Calculated properties

formula & symmetry & theory & result \\
\hline
GaOF & Pnma & DFT (r2SCAN) & net moment 0.00 μB per atom \\
YGe3 & Cmcm & DFT (r2SCAN) & energy of formation -0.48 eV per atom \\